Ir dissolved interstitially in a-SiCN:H with 21% H, charge state +1, ground-state site in each structural model, averaged over models by r2SCAN (remark: the glass is a bond-switching model; the guest binds to a flaw of the glass in some cells) => Bader charge of Ir -1.12 e, N↑ − N↓ 0.0 μ_B
clean (111) surface of iridium, surface Ir atom (bonded to 9 Ir, and to Ru of the adsorbate; level with the adsorbate-free surface's top heavy atom; one of 3 alike) beside intact adsorbed RuCp2, 0.98 nm⁻² coverage by r2SCAN on r2SCAN+rVV10 geometries (remark: partly dissociated, with a bond stretched by over 18%; at best metastable, as a reacted form is lower) => ground-state Bader charge of Ir -0.10 e, Bader charge on Ir in the core-hole state, including the charge of the hole -0.26 e, spread of initial-state Ir 4f7/2 binding-energy shifts over like sites (maximum minus minimum) 0.22 eV